Calculated properties

PBE+D3(BJ) gives NbWS2Te2 [Pm, monoclinic] a mass density of 7.774 g/cm^3, an average nearest-neighbor distance of 2.527 Å, an average distance from W to its 6 nearest neighbors of 2.579 Å and an average distance from Nb to its 6 nearest neighbors of 2.617 Å.
DFT (PBE) gives Ba4Zn2BiSb3 [Cm, monoclinic] a mass density of 5.587 g/cm^3, an average nearest-neighbor distance of 3.055 Å, a cell parameter a of 16.08 Å, a lattice parameter b of 7.098 Å, a lattice constant c of 7.311 Å and an angle between the a and c axes of the conventional cell of 116.7 deg.
DFT (PBE) predicts that Al5CuNi4 [C2/m, monoclinic] has a mass density of 5.434 g/cm^3, an average nearest-neighbor distance of 2.428 Å, a cell parameter a of 11.73 Å, a lattice parameter b of 4.019 Å, a lattice constant c of 6.693 Å and an angle between the a and c axes of the conventional cell of 123.0 deg.
DFT (r2SCAN) gives NaBiF6 (sodium hexafluorobismuthate) [Fm-3m, cubic] a mass density of 3.731 g/cm^3, an average nearest-neighbor distance of 2.037 Å and a shortest interatomic contact of 2.007 Å.
DFT (PBEsol) gives Co3RhAg2Cu2 [P1] a mass density of 10.14 g/cm^3, an average nearest-neighbor distance of 2.486 Å, a cell parameter a of 4.495 Å, a lattice parameter b of 5.242 Å, a lattice constant c of 5.300 Å and an average distance from Co to its 12 nearest neighbors of 2.608 Å.
DFT (PBE) predicts that CsK3Ta2Cl12 [P-4m2, tetragonal] has a mass density of 3.220 g/cm^3, an average nearest-neighbor distance of 2.678 Å, a cell parameter a of 7.239 Å, a lattice constant c of 10.21 Å, an average distance from Cs to its 12 nearest neighbors of 3.666 Å and an average distance from K to its 12 nearest neighbors of 3.604 Å.
PBE+D3(BJ) gives Bi2Sb6SeS5Te6 [Pm, monoclinic] a mass density of 6.368 g/cm^3, an average nearest-neighbor distance of 2.872 Å, a cell parameter a of 7.133 Å, a lattice parameter b of 4.114 Å, a lattice constant c of 19.29 Å and an angle between the a and c axes of the conventional cell of 97.10 deg.
r2SCAN+D3(BJ) predicts that W2TiMoSe8 [Pmm2, orthorhombic] has a mass density of 7.610 g/cm^3, an average nearest-neighbor distance of 2.529 Å, a cell parameter a of 3.329 Å, a lattice parameter b of 12.89 Å, a lattice constant c of 5.813 Å and an average distance from Mo to its 6 nearest neighbors of 2.537 Å.
DFT (PBEsol) gives Zn2SnSiO6 [R3, rhombohedral] a mass density of 6.284 g/cm^3, an average nearest-neighbor distance of 1.867 Å, a cell parameter a of 5.076 Å, a lattice constant c of 13.27 Å, an average distance from Sn to its 6 nearest neighbors of 2.077 Å and an average distance from Si to its 6 nearest neighbors of 1.814 Å.
DFT (PBEsol) gives Ba2ZrTiO6 [P4/mmm, tetragonal] a mass density of 6.229 g/cm^3, an average nearest-neighbor distance of 2.178 Å, a cell parameter a of 5.755 Å, a lattice constant c of 4.102 Å and an average distance from Ba to its 8 nearest neighbors of 2.884 Å.
DFT (r2SCAN) gives Hg4TiGeSe8 [C2, monoclinic] a mass density of 6.666 g/cm^3, an average nearest-neighbor distance of 2.478 Å, a cell parameter a of 8.186 Å, a lattice parameter b of 11.54 Å, a lattice constant c of 8.197 Å and an angle between the a and c axes of the conventional cell of 90.02 deg.
DFT (PBE) gives Pb3C2Sn [C2221, orthorhombic] a mass density of 8.472 g/cm^3, an average nearest-neighbor distance of 2.453 Å, a cell parameter a of 6.010 Å, a lattice parameter b of 16.98 Å, a lattice constant c of 5.871 Å and an average distance from Sn to its 4 nearest neighbors of 2.854 Å.
DFT-LDA predicts that VTaO4 [Pmn21, orthorhombic] has a mass density of 7.784 g/cm^3, a cell parameter a of 2.959 Å and a lattice constant c of 4.614 Å.
DFT (r2SCAN) gives Al2InGaSe4 [I222, orthorhombic] a mass density of 4.602 g/cm^3, an average nearest-neighbor distance of 2.576 Å, a cell parameter a of 6.165 Å, a lattice parameter b of 8.042 Å, a lattice constant c of 8.069 Å and an average distance from In to its 4 nearest neighbors of 3.233 Å.
DFT (PBEsol) gives HfGeSi4N8 [Pm, monoclinic] a mass density of 4.822 g/cm^3, an average nearest-neighbor distance of 1.761 Å, a cell parameter a of 7.803 Å, a lattice parameter b of 3.015 Å, a lattice constant c of 7.827 Å and an angle between the a and c axes of the conventional cell of 117.2 deg.
DFT (PBEsol) predicts that ordered Sn0.625Si0.375 [P-43m, cubic] has a mass density of 4.882 g/cm^3, an average nearest-neighbor distance of 2.639 Å, a cell parameter a of 6.132 Å, an average distance from Si to its 4 nearest neighbors of 2.622 Å and an average distance from Sn to its 4 nearest neighbors of 2.677 Å.
DFT (PBE) predicts that KNaSe [F-43m, cubic] has a mass density of 2.371 g/cm^3, an average nearest-neighbor distance of 3.178 Å, an average distance from K to its 4 nearest neighbors of 3.178 Å and an average distance from Na to its 4 nearest neighbors of 3.178 Å.
In experiments on RbBH4 (cubic, Fm-3m), the density is 1.92 g/cm³. DFT (PBE) gives cubic rubidium tetrahydroborate [F-43m, cubic] a mass density of 1.914 g/cm^3, an average nearest-neighbor distance of 1.523 Å and a shortest interatomic contact of 1.231 Å.
DFT (PBEsol) gives Pd4Te7Se [R3] a mass density of 8.371 g/cm^3, an average nearest-neighbor distance of 2.676 Å, a cell parameter a of 9.180 Å, a lattice constant c of 11.40 Å, an average distance from Se to its 4 nearest neighbors of 2.693 Å and an average distance from Te to its 4 nearest neighbors of 2.764 Å.
DFT (PBE) gives Ta5NbHgSn [Pmm2, orthorhombic] a mass density of 14.59 g/cm^3, an average nearest-neighbor distance of 2.720 Å, a cell parameter a of 5.325 Å, a lattice parameter b of 5.331 Å, a lattice constant c of 5.280 Å and an average distance from Nb to its 14 nearest neighbors of 3.092 Å.
DFT (PBE) gives ordered Si0.5Ge0.5O2 [P63, hexagonal] a mass density of 2.679 g/cm^3, an average nearest-neighbor distance of 1.645 Å, a cell parameter a of 5.133 Å, a lattice constant c of 8.949 Å, an average distance from Si to its 4 nearest neighbors of 1.630 Å and an average distance from Ge to its 4 nearest neighbors of 1.748 Å.
DFT (PBEsol) gives NbV2As [Ama2, orthorhombic] a mass density of 7.962 g/cm^3, an average nearest-neighbor distance of 2.468 Å, a cell parameter a of 4.814 Å, a lattice parameter b of 6.833 Å, a lattice constant c of 6.841 Å and an average distance from V to its 14 nearest neighbors of 2.803 Å.
DFT (PBEsol) gives Hf4AgZnAl2Ga4 [P-1, triclinic] a mass density of 10.11 g/cm^3, an average nearest-neighbor distance of 2.728 Å, a cell parameter a of 5.164 Å, a lattice parameter b of 5.195 Å, a lattice constant c of 9.063 Å and an average distance from Al to its 6 nearest neighbors of 2.605 Å.
DFT (r2SCAN) gives Ba2ZrHfO6 [P4/mmm, tetragonal] a mass density of 7.254 g/cm^3, an average nearest-neighbor distance of 2.259 Å and an average distance from Hf to its 5 nearest neighbors of 2.082 Å.
DFT (PBEsol) predicts that Li4Cd2SnGeS8 [Pm, monoclinic] has a mass density of 3.362 g/cm^3, an average nearest-neighbor distance of 2.354 Å, a cell parameter a of 6.425 Å, a lattice parameter b of 7.826 Å, a lattice constant c of 6.880 Å and an angle between the a and c axes of the conventional cell of 90.28 deg.
DFT (PBE) predicts that Ca3Zn6As3BiP2 [P31m, trigonal] has a mass density of 5.125 g/cm^3, an average nearest-neighbor distance of 2.601 Å, a cell parameter a of 7.296 Å, a lattice constant c of 7.086 Å, an average distance from Bi to its 4 nearest neighbors of 2.783 Å and an average distance from P to its 4 nearest neighbors of 2.473 Å.
Experiment gives SnSe2 (trigonal, P-3m1) a density of 6.01 g/cm³. DFT (PBE) gives SnSe2 (tin(IV) selenide) [Fd-3m, cubic] a mass density of 5.434 g/cm^3, an average nearest-neighbor distance of 2.751 Å, a cell parameter a of 11.06 Å and an average distance from Se to its 3 nearest neighbors of 2.751 Å.
DFT (PBEsol) gives TiNi5BSi2 [Amm2] a mass density of 7.090 g/cm^3, an average nearest-neighbor distance of 2.202 Å, a cell parameter a of 2.645 Å, a lattice parameter b of 11.34 Å, a lattice constant c of 6.374 Å and an average distance from Ti to its 2 nearest neighbors of 2.268 Å.
DFT (PBE) gives ordered TaAs1.5P0.5 [C2/m, monoclinic] a mass density of 9.595 g/cm^3, an average nearest-neighbor distance of 2.585 Å, a cell parameter a of 9.301 Å, a lattice parameter b of 3.380 Å, a lattice constant c of 13.71 Å and an angle between the a and c axes of the conventional cell of 97.23 deg.
rVV10 gives AlInGa4N6 [Cmm2] a mass density of 6.004 g/cm^3, an average nearest-neighbor distance of 1.961 Å, a lattice constant c of 5.241 Å and an average distance from In to its 3 nearest neighbors of 2.115 Å.
DFT (PBEsol) gives Zr3VN4 [Cmmm] a mass density of 7.141 g/cm^3, an average nearest-neighbor distance of 2.207 Å, a cell parameter a of 6.268 Å, a lattice parameter b of 8.909 Å, a lattice constant c of 3.170 Å and an average distance from Zr to its 6 nearest neighbors of 2.243 Å.
DFT (PBE) predicts that Sn2Si2Ge3C [Cm, monoclinic] has a mass density of 4.917 g/cm^3, an average nearest-neighbor distance of 2.293 Å, a cell parameter a of 14.82 Å, a lattice parameter b of 3.878 Å, a lattice constant c of 6.953 Å and an angle between the a and c axes of the conventional cell of 117.8 deg.